Computed values

We ran r²SCAN on Cs5Au3H (space group I4/mcm) and found that its Cs phonon band center is 44 1/cm, its Au phonon band center is 39 1/cm and its H phonon band center is 553 1/cm.
When BaLa2S4 (space group Pnma) is calculated with r²SCAN+rVV10, the Ba phonon band center is 89 1/cm, the La phonon band center is 112 1/cm and the S phonon band center is 204 1/cm.
We ran r²SCAN on Li2ZnSiO4 (space group P21/c) and found that its Li phonon band center is 422 1/cm, its Zn phonon band center is 190 1/cm, its Si phonon band center is 584 1/cm and its O phonon band center is 494 1/cm.
When LuAgSe2 (space group P212121) is calculated with r²SCAN, the Ag phonon band center is 67 1/cm, the Lu phonon band center is 93 1/cm and the Se phonon band center is 142 1/cm.
We ran r²SCAN on ErCd (space group Pm$\bar{3}$m) and found that its Er phonon band center is 84 1/cm and its Cd phonon band center is 85 1/cm.
We ran r²SCAN on AgRuO$_4$ (space group I4$_1$/a) and found that its average phonon frequency is 317 1/cm, its Debye temperature from the mean lattice vibrational frequency is 609 K, its largest phonon band gap is 339 1/cm, its ZPVE is 59.0 meV per atom and its c$_v$ at 298 K is 0.434 kJ/(kg K).
When Ca$_3$Ta$_2$O$_8$ (space group C2/c) is calculated with r²SCAN, the Ca phonon band center is 229 1/cm, the Ta phonon band center is 179 1/cm and the O phonon band center is 436 1/cm.
When rhombohedral erbium oxyfluoride is calculated with r²SCAN, the Er phonon band center is 144 1/cm, the O phonon band center is 452 1/cm and the F phonon band center is 295 1/cm.
When ordered CdSnSb$_{1.5}$P$_{0.5}$ (space group C2) is calculated with r²SCAN+rVV10, the Cd phonon band center is 96 1/cm, the Sn phonon band center is 126 1/cm, the Sb phonon band center is 120 1/cm and the P phonon band center is 270 1/cm.
When CuRu3O12 (space group R3c) is calculated with r²SCAN, the Cu phonon band center is 156 1/cm, the Ru phonon band center is 264 1/cm and the O phonon band center is 410 1/cm.
We ran r²SCAN on K$_5$Li$_2$EuF$_{10}$ (space group Pnma) and found that its K phonon band center is 138 1/cm, its Li phonon band center is 495 1/cm, its Eu phonon band center is 140 1/cm and its F phonon band center is 234 1/cm.
We ran r²SCAN on CaLa$_2$TiO$_6$ (space group P2$_1$/c) and found that its Ca phonon band center is 269 1/cm, its La phonon band center is 124 1/cm, its Ti phonon band center is 302 1/cm and its O phonon band center is 373 1/cm.
When EuFeTeO$_6$ (space group P$\bar{3}$1c) is calculated with r²SCAN+U, the Eu phonon band center is 117 1/cm, the Fe phonon band center is 257 1/cm, the Te phonon band center is 250 1/cm and the O phonon band center is 437 1/cm.
When MoTeS (space group R3m) is calculated with r²SCAN+rVV10, the Mo phonon band center is 218 1/cm, the Te phonon band center is 142 1/cm and the S phonon band center is 296 1/cm.
When CuMn$_4$AlSe$_8$ (space group F$\bar{4}$3m) is calculated with r²SCAN, the Cu phonon band center is 129 1/cm, the Mn phonon band center is 170 1/cm, the Al phonon band center is 281 1/cm and the Se phonon band center is 134 1/cm.
When Mo$_3$S$_4$ (space group R$\bar{3}$) is calculated with r²SCAN, the Mo phonon band center is 197 1/cm and the S phonon band center is 287 1/cm.